Calculated properties

CdI2 (cadmium diiodide) [P-3m1] was studied in r²SCAN+D3(BJ), where its m_e* equals 0.62 m0. Within WC, Zn2CdS2Te [P3m1] is found to have a m_e* of 0.10 m0. K2LiRhF6 [Fm-3m] was studied in DFT (PBEsol), where its m_e* equals 2.66 m0. Ca3Ag2F8 [P2/m] was studied in HSE03+SOC, where its m_e* equals 0.93 m0. VZnAgO4 [I-4] was studied in HISS, where its m_e* equals 1.48 m0. Within MGGAC, Al2GaIn2B3P8 [P222] (remark: doubtful) is found to have a m_e* of 0.55 m0. Within r2SCAN meta-GGA, Al2Ga4BiScN8 [Pm] is found to have a m_e* of 0.65 m0. ordered Ni3Zn0.5Cd0.5O7 [R3] was studied in r2SCAN meta-GGA (remark: doubtful), where its m_e* equals 1.62 m0. Within vdW-DF, Ag3RbSe2 [P-3m1] (remark: doubtful: it relaxed to a cell whose proportions differ from the given one's by over 8%) is found to have a m_e* of 0.42 m0. Within DFT (PBEsol), TlK2Br3 [Immm] (remark: doubtful) is found to have a m_e* of 0.65 m0. PbInTlCaBr6 [R3] was studied in DFT (PBEsol) (remark: doubtful), where its m_e* equals 0.79 m0. Within HSE12, a sheet of ThSe2Cl2 [C2/m] (3 layers) is found to have a m_e* of 1.29 m0.